Calculated properties

At the DFT (PBEsol) level, Al-substituted Pbca ZrO2 (antipolar orthorhombic), Al/(all cations) = 6.25%, compensating O vacancy site fraction = 1.56% (clamped to the polar phase's (111) plane at 0% biaxial strain, in its own lowest orientation, one quasi-random Zr30Al2O63 cell) (remark: not checked against measurements) shows a smallest of the three pseudocubic lattice parameters of 5.033 Å, an intermediate pseudocubic lattice constant of 5.066 Å and a longest pseudocubic lattice parameter of 5.226 Å. According to LAK with a full core hole on r2SCAN geometries, an O atom (of a hydroxyl; neighbours Ga at 1.85 Å (which has 4 O), Zn at 2.12 Å (5 O); H at 0.968 Å; 0.97 Å from the defect) at interstitial H (charge +1; as a hydroxyl; nearest metals Ga at 2.4 Å, Zn at 2.5 Å, Zn at 2.8 Å, Zn at 2.9 Å and Zn at 2.9 Å) in amorphous phase of In-Ga-Zn-O with 1:3:2 cation stoichiometry (remark: such values missed their lab check; a learned potential made the glass) has an O K-edge absorption onset shift relative to the same atom without the defect of 1.96 eV and a centre-of-gravity shift of the O K-edge absorption spectrum with respect to the same atom in the defect-free cell of 0.76 eV. According to r2SCAN+rVV10, H2O adsorbed on a full inhibitor layer of trimethoxy(propyl)silane (bound by Si(nPr)(OMe)3 + H* → SiC5H13O2* + CH4O; 2.8 per nm²) on amorphous SiO2 film surface with an areal OH density of 4.1/nm² (1.45 nm² cell) (remark: one patch of a glass that a learned potential made; the slab has a lower form) has a shortest H–O distance between the molecule and the surface (H in the molecule, O in the surface) of 1.91 Å and a net Bader charge of the adsorbed molecule of -0.02 e. At the r2SCAN+rVV10 level, anatase TiO2 with 2 Sc for Ti and 2 Cl for O in 8 formula units (lowest arrangement found, stress-free) (remark: this method missed its lab check; these methods wrongly put other TiO2 phases below rutile) shows a ΔE_tot w.r.t. the rutile-type phase of 45.7 meV per formula unit. According to r2SCAN meta-GGA, an O vacancy in a stack of amorphous HfO2 and amorphous SiO2 between TiN(001) electrodes with 1.7 more O per nm² (4.5 Å from the electrode's outer plane at interface 1 (with the amorphous HfO2), in the amorphous HfO2, at a site bonded to 3 Hf, 8.6×10¹³ per cm²) (remark: one site in one model; only metastable here; not checked against measurements) has an E_f(E_F,electrode) relative to molecular O2 of 6.83 eV, an E_scav(O), this site → interstitial in the electrode interior (negative = exothermic) of 8.36 eV, an energy change on transferring O from this site to a pre-existing N vacancy in the gate metal (negative if favorable) of 2.25 eV and an energy to move O from this site to the nearer interface (negative if favorable) of 2.14 eV. According to DD-RSH-CAM, Sn_Se in 2H-WSe2 (P63/mmc) (remark: a charge may not be stable) has a highest stable charge state of 1 e. According to LAK on r2SCAN geometries, an O vacancy (charge +1; the missing O was bonded to 3 In and 1 Ga; nearest metals Ga at 1.8 Å, In at 2.3 Å, In at 2.5 Å, In at 2.7 Å and Ga at 3.3 Å) in low-density amorphous InGaZnO4 (5.53 g/cm³) (remark: not checked against measurements; a learned potential made the glass; this form is never the stable one in HSE06) has a square root of the second central moment of the full EPR spectrum due to In, Ga and H hyperfine interactions of 120.0 mT, a standard deviation of the full EPR spectrum due to In, Ga and H hyperfine splittings excluding the largest-contributing nucleus of 11.8 mT and a fractional spin participation ratio in a supercell of approximately 170 atoms of 0.028. At the PBE0-D3(BJ)//ωB97X-D3(BJ) level, gaseous Co(CO)(NO) (name: carbonyl(nitrosyl)cobalt) (remark: not checked against measurements) shows a first adiabatic ionization energy of 7.45 eV, a vertical electron affinity EA_v of 1.02 eV and an adiabatic EA of 1.53 eV. According to HSE06 hybrid DFT, a vacancy of C next to interstitial H in C (Fd-3m) (in its lowest form at each charge) has a formation energy relative to the unstrained crystal at -1.5% hydrostatic volume strain, charge +1, Fermi energy at the valence band edge of 94 meV, a formation energy relative to the unstrained crystal at +1.5% hydrostatic volume strain, charge +1, Fermi energy at the valence band edge of -104 meV, a change in defect formation energy at -2% biaxial strain in the (001) plane, most favorable orientation, charge state +1, Fermi level at the VBM of 260 meV, a change in defect formation energy at +2% biaxial strain in the (001) plane, most favorable orientation, charge state +1, Fermi level at the VBM of -64 meV, a change in defect formation energy at -1% strain under uniaxial stress along [110] for charge state +1, most favorable orientation, Fermi level at the VBM of 37 meV and a change in defect formation energy at +1% strain under uniaxial stress along [110] for charge state +1, most favorable orientation, Fermi level at the VBM of -54 meV. According to ωB97M-V//ωB97X-D3(BJ), gaseous BiMe (name: methylbismuth) has a Bi 6p character of the vertically ionized orbital of 97 % and a r_rms (ionized orbital, vertical ionization) of 1.7 Å. At the PBEsol on HSE06 geometries level, interstitial O next to interstitial O in monoclinic HfO2 (P21/c) (charge +1, spin 1/2, about C1 symmetry, nucleus: Hf with 8 O at 2.08 to 2.26 Å, 2.21 Å from the atom with the most spin) shows a net spin within the atom's Voronoi cell of -0.008 electrons. According to r2SCAN+rVV10, H(ads) on bare NiAl(110), atomic adsorption (coverage 1.08 per nm²) (remark: this method missed its lab check) has an adsorption energy (negative if bound) of -2.77 eV and an E_ads (vs. ½ H2) of -0.44 eV. According to r2SCAN meta-GGA, an O atom (bonded to 1 In and 3 Ga; to 1 In and 2 Ga without the defect; 2.91 Å from the defect) at interstitial H (charge -1; as a hydroxyl; nearest metals Ga at 2.5 Å, Ga at 2.5 Å, Ga at 2.5 Å, In at 2.5 Å and Ga at 3.1 Å) in In-Ga-O in the amorphous phase (In:Ga at. ratio 1:1) (remark: not checked against measurements; a learned potential made the glass; metals trap two of the electrons, and in HSE06 such forms are almost never as stable as charge +1; includes a lasting rearrangement of the glass; without the cell's charged background, about 0.2 eV higher per unit of positive charge; with the core hole its sign may differ) has an O 1s binding energy shift in the initial-state approximation, relative to the O mean in the pristine film of 0.12 eV and an initial-state oxygen 1s core-electron binding energy minus that of the same atom without the defect of -0.14 eV. At the r2SCAN+rVV10 level, polar orthorhombic (Pca21) ZrO2 with Ti on 6.25% of the cation sites (stress-free, one quasi-random Zr30Ti2O64 cell, single domain, axis 1 the long one and 3 along the polarization as counted from fluorite) (remark: not checked against measurements) shows a piezoelectric charge constant d33 of -3.3 pm/V, a piezoelectric charge constant d31 of -6.8 pm/V, a piezoelectric charge constant d32 of -3.8 pm/V, a piezoelectric charge constant d15 of -6.2 pm/V, a piezoelectric charge constant d24 of 7.7 pm/V and an effective d33,f of a film clamped by its substrate, along c of -5.95 pm/V. According to ωB97M-V//r2SCAN+rVV10, the reaction Mg(C5H5)2(g) → MgC5H5* + C5H5* (dissociative adsorption; MgC5H5 goes to the In atom and C5H5 to the P atom) at two top atoms that surface each other across a trough (bare In and bare P) on clean InP (110) (1.47 nm² cell) (remark: not checked against measurements) has an E_ads before reaction (negative = bound) of -1.16 eV and an energy change on going from the separated reactants to the product of 0.32 eV. At the r2SCAN+rVV10 level, the reaction MoOCl4 → MoOCl3* + Cl* (dissociative adsorption) on Mo(110) clean surface (1.12 nm² cell) (remark: not checked against measurements) shows an energy change on going from the separated reactants to the product of -6.57 eV.